First-principles data

According to r²SCAN, Hf$_{2}$Ni$_{3}$Al (space group No. 194) has an interband ε2 (0.5 eV) of 98, an interband ε2 (0.75 eV) of 70, an interband ε2 (1 eV) of 44, an interband ε2 (1.25 eV) of 30, an interband ε2 (1.5 eV) of 26 and an interband ε2 (2 eV) of 24.
According to r²SCAN+U, NiSc$_{2}$B$_{4}$O$_{10}$ (space group No. 14) has a bulk modulus of 210 GPa.
At the r²SCAN+rVV10 level, MnTeI (space group No. 59) shows a magnetic moment of 1.33 μB per atom.
At the r²SCAN+rVV10 level, C$_{4}$H$_{8}$AgNO$_{4}$S$_{2}$ (space group No. 14) shows an electrons per atom (filled shells, N 2p) of 1.8, a band centre from the valence band top (filled shells, N 2p) of -9.02 eV, an electrons per atom (filled shells, H 1s) of 0.6, a band centre from the valence band top (filled shells, H 1s) of -6.44 eV, an electrons per atom (filled shells, S 3p) of 4.0 and a band centre from the valence band top (filled shells, S 3p) of -3.96 eV.
According to r²SCAN, MgPtZn4 (space group F-43m) has a volume of 14.2 Å³ per atom.
At the r²SCAN shifted to the HSE06 gap level, Mg3(BO3)(OH)2F (space group Pm) shows a refractive index at 589 nm (along b) of 1.54, a refractive index at 589 nm (at 59° from c) of 1.57 and a refractive index at 589 nm (at 30° from a) of 1.58.
According to r²SCAN, ScNi$_{2}$Si$_{2}$ (space group No. 139) has a shear modulus of 67.9 GPa, a Young's modulus of 178 GPa, a Poisson ratio of 0.31, a density of 5.29 g/cm³, a hydrostatic bulk modulus of 154 GPa and a universal anisotropy index of 0.29.
According to r²SCAN, La$_{3}$Pd$_{4}$As$_{4}$ (space group No. 71) has a shear modulus of 44.8 GPa, a Young's modulus of 117 GPa, a Poisson ratio of 0.31, a density of 8.11 g/cm³, a hydrostatic bulk modulus of 100 GPa and a universal anisotropy index of 0.17.
At the r²SCAN level, recoil-free γ-ray resonance absorption by antimony-121 in SrBiSbO$_{6}$ (space group No. 163) shows an isomer shift against InSb (Sb) of 7.86 mm/s, a quadrupole coupling (Sb) of -1.37 mm/s, a field gradient Vzz (Sb) of 3.13 ×10²¹ V/m² and a field gradient's asymmetry (Sb) of 0.00.
According to r²SCAN+U, CeBrCl2 (space group P21/m) has a mean Bader basin volume (Ce) of 19.4 Å³, a mean Bader basin volume (Br) of 33.9 Å³ and a mean Bader basin volume (Cl) of 27.3 Å³.
According to r²SCAN, recoil-free γ-ray resonance absorption by ruthenium-99 in Cr$_{2}$MnRu (space group No. 99) has an isomer shift against Ru metal (Ru) of -0.09 mm/s, a quadrupole coupling (Ru) of -0.29 mm/s, a field gradient Vzz (Ru) of -3.77 ×10²¹ V/m² and a field gradient's asymmetry (Ru) of 0.00.
According to r²SCAN, Sc$_{2}$FePdC (space group No. 123) has a field gradient Vzz (Pd) of 7.01 ×10²¹ V/m², a field gradient's asymmetry (Pd) of 0.00, a quadrupole coupling size (Pd) of 112 MHz, a highest NQR line (Pd) of 33.5 MHz, a field gradient Vzz (C) of -1.84 ×10²¹ V/m² and a field gradient's asymmetry (C) of 0.00.